Computed values

GGA-PBEsol gives Cs₃LiPd₂H₄ (cesium lithium palladium hydride) (#38) (remark: doubtful) a hole effective mass (harmonic mean over directions) of 0.996 mₑ.
rVV10 gives C6H6BFO2 (P21/c) (+1% biaxial strain in the (010) plane) (remark: doubtful) a hole effective mass (harmonic mean over directions) of 3.849 mₑ.
GGA-PBEsol gives 6H hexagonal perovskite Ta₂SrBa₃O₉ (remark: doubtful) a hole effective mass (harmonic mean over directions) of 3.412 mₑ.
HSE06 hybrid DFT predicts that HgCu₂SiSeS₂Te (#8) (+1% axial strain in the [001] direction) (remark: doubtful) has a hole effective mass (harmonic mean over directions) of 0.709 mₑ.
r2SCAN meta-GGA predicts that La3CuPbSe7 (P63) has a hole effective mass (harmonic mean over directions) of 0.967 mₑ.
HLE17 predicts that CsGaTe₂ (cesium gallium telluride) (#40) ([100], [001] shear strain component = +2.25%) (remark: doubtful) has a hole effective mass (harmonic mean over directions) of 1.323 mₑ.
r2SCAN+D3(BJ) predicts that C₂H₄N₂Se₂ (#14) (under 1 GPa) (remark: doubtful) has a hole effective mass (harmonic mean over directions) of 1.829 mₑ.
r2SCAN+D3(BJ) gives C₁₂H₈AgN₅O₃ (#5) a hole effective mass (harmonic mean over directions) of 3.980 mₑ.
r2SCAN+rVV10 predicts that WOBr₂I₂ (#1) (remark: doubtful) has a hole effective mass (harmonic mean over directions) of 1.252 mₑ.
GGA-PBEsol gives K₂TeI₂Br₂ (#59) (remark: doubtful) a hole effective mass (harmonic mean over directions) of 2.753 mₑ.
rVV10 gives CO₂ phase I (under 2 GPa) (remark: doubtful) a hole effective mass (harmonic mean over directions) of 3.612 mₑ.
optB88-vdW predicts that GaAlAs₂ (gallium aluminum arsenide) (#160) has a hole effective mass (harmonic mean over directions) of 0.156 mₑ.
r2SCAN meta-GGA predicts that LiNbIrTl intermetallic (#216) has a hole effective mass (harmonic mean over directions) of 0.295 mₑ, a G_VRH of 56.83 GPa, a VRH-averaged elastic modulus E of 152.7 GPa, an elastic stiffness coefficient c11 of 209.6 GPa and an elastic stiffness coefficient c12 of 138.9 GPa.
GGA-PBEsol gives MgCdZn4Se6 (P3m1) (-2.25% uniaxial strain along [1-100]) a hole effective mass (harmonic mean over directions) of 0.345 mₑ, a total energy per atom referenced to zero strain of 2.516 meV atom⁻¹ and a uniaxial tensile stress (negative in compression) of -1.417 GPa.
revTPSS predicts that ZnSnO₂ (zinc tin oxide) (#59) (remark: doubtful) has a hole effective mass (harmonic mean over directions) of 0.698 mₑ.
GGA-PBEsol gives Pb3ZnS4 (Pmm2) (remark: doubtful: the gap is so narrow that the bands may be inverted) a hole effective mass (harmonic mean over directions) of 0.161 mₑ.